First-principles data

At the GGA-PBEsol level, LaAgV2O6 (#123) (at 4 GPa) shows a calculated Eg of 0.00 eV. At the GGA-PBE level, MgCd3Zn2O6 (#156) shows a lowest optical phonon frequency at Γ (imaginary shown as negative) of 31.52 cm⁻¹. According to GFN1-xTB (tight binding), ordered WSe1.75Te0.25 (#156) (-3.6% biaxial strain in the (0001) plane, other dimensions held) has a strain energy per atom of 34.41 meV atom⁻¹ and an average of the two in-plane principal stresses (tension taken as positive) of -8.894 GPa. At the GGA-PBEsol level, Sc2BiO4Br (#123) shows a formation energy of -2.47 eV per atom.